Simulation summary

DFT (r2SCAN) run on HfNb3N4(100) surface (space group Imm2, #44), 4.5 Å thick film finished: DOS within ~0.2 eV of EF = 0.617 states/eV per atom
DFT (PBEsol) run on B2 NiAl (space group Pm-3m) finished: DOS within ~0.2 eV of EF = 0.423 states/eV per atom, average band velocity magnitude at EF = 7.283 10⁵ m/s
DFT (LDA) run on Li5Sn2 (space group R-3m), (0001) surface, 19.8 Å film finished: DOS within ~0.2 eV of EF = 0.367 states/eV per atom
DFT (PBEsol) run on LaTiGe2 (space group Cmcm), (001) surface, 8.3 Å film finished: DOS within ~0.2 eV of EF = 1.103 states/eV per atom
DFT (PBE) run on PdNiSi2(110) surface (space group P2_1/m, #11), 8.6 Å thick film finished: DOS within ~0.2 eV of EF = 0.331 states/eV per atom
DFT (PBEsol) run on BeZrB(11-20) surface (space group P-6m2, #187), 8.5 Å thick film finished: DOS within ~0.2 eV of EF = 0.488 states/eV per atom
DFT (r2SCAN) run on RhPtAl2 (space group P4/mmm), (110) surface, 4.4 Å film finished: DOS within ~0.2 eV of EF = 0.503 states/eV per atom
DFT (PBE) run on TaNbTc2(110) surface (space group Fm-3m, #225), 4.5 Å thick film (remark: doubtful) finished: DOS within ~0.2 eV of EF = 0.958 states/eV per atom
DFT (PBEsol) run on LiFe6Ge4 (space group R-3m), (0001) surface, 12.8 Å film finished: DOS within ~0.2 eV of EF = 0.800 states/eV per atom, maximum local spin moment = 2.016 Bohr magnetons
DFT (PBE) run on Pt2Mo-type VNi2 (space group Immm), (010) surface, 3.6 Å film finished: DOS within ~0.2 eV of EF = 1.553 states/eV per atom, spin polarization near the Fermi level = 2.20 %, maximum local spin moment = 1.123 Bohr magnetons
MS2 run on NaAlGe(100) surface (space group P4/nmm, #129), 12.4 Å thick film finished: DOS within ~0.2 eV of EF = 0.065 states/eV per atom
RPBE run on ZrCuSiAs (space group P4/nmm, #129) finished: DOS within ~0.2 eV of EF = 0.177 states/eV per atom